First-principles data

At the PBE level, CsLu2In8(001) (space group P4/mmm) shows a surface energy of 0.2 J/m².

According to r2SCAN+rVV10, cristobalite-like germanium(IV) selenide(101) (space group I-42d) has a surface energy of 0.6 J/m².

According to r²SCAN, ThBe2(10-11) (space group P6/mmm) has a surface energy of 1.3 J/m².

At the PBE level, Ba2PtAu(110) (space group Fm-3m) shows a surface energy of 0.4 J/m².

According to r2SCAN+rVV10, mercury polonide(111) (space group Fm-3m) (remark: perhaps lowered by a distortion) has a surface energy of 0.4 J/m².

At the r²SCAN level, the (001) surface of BaAg (space group Pnma) shows a surface energy of 0.5 J/m².

At the r2SCAN+rVV10 level, TaReO6(11-20) (space group R-3) shows a surface energy of 1.2 J/m².

At the r2SCAN+rVV10 level, La2RuIr(001) (space group I4/mmm) shows a surface energy of 1.1 J/m².

According to r2SCAN+rVV10, KTa3SnSb4(0001) (space group P6/mmm) has a surface energy of 0.2 J/m².

At the r2SCAN+rVV10 level, thallous fluoride(001) (space group P4/nmm) shows a surface energy of 0.2 J/m².

At the r2SCAN+rVV10 level, La4Sn(110) (space group I4/m) shows a surface energy of 1.1 J/m².

At the r²SCAN level, BaRh2(011) (space group Imma) shows a surface energy of 0.3 J/m².